Simulation summary

crystal & symmetry & system & method & remark & result & measured \\
\hline
alpha-cristobalite SiO$_2$ & P4$_1$2$_1$2 & Be substituting for Si, 1 in 8 & r²SCAN & - & computed widest gap near the Fermi level 5.005 eV; computed gap between filled and empty levels 0.544 eV & undoped SiO2 (phase not stated): band gap = 9.0 eV (300 K) \\
monoclinic In$_3$GaS$_4$ & Cm & - & rev-vdW-DF2 & - & shear modulus (Hill average) 16.53 GPa; Young's modulus (Hill average) 41.91 GPa; highest zone-centre vibration of the computed cell 318.2 cm⁻¹; energy of mixing from GaS and InS in the R-3m structure 16.23 meV/atom; Poisson's ratio (Hill average) 0.268 & - \\
tetragonal TiNbRu$_2$(110) surface & P4/mmm & 10.8 Å film & r²SCAN+D3(BJ)-ATM+SOC & doubtful & density of states within about 0.2 eV of the Fermi level 0.655 states/eV per atom & - \\
tetragonal CaCu$_8$As$_4$ & I4/m & - & GGA-PBEsol & doubtful: it relaxed to a cell whose proportions differ from the given one's by over 8% & density of states within about 0.4 eV of the Fermi level 0.312 states/eV per atom & - \\
Sc2ZrNiAu2Al3 & Amm2 & - & LDA & - & density of states within about 0.2 eV of the Fermi level 0.468 states/eV per atom & - \\
Ra2Sn & Fm-3m & (110) surface, 9.0 Å film & GGA-PBEsol & - & work function 2.7 eV & - \\
monoclinic TiSi$_4$C$_5$ & Cm & P substituting for Si (site 4 of 4), 1 in 12 & r²SCAN & - & substitution energy 1.2 eV & - \\
tetragonal HfIn$_{15}$Bi$_{16}$ & I-4m2 & - & vdW-DF-cx & - & density of states within about 0.4 eV of the Fermi level 0.399 states/eV per atom & - \\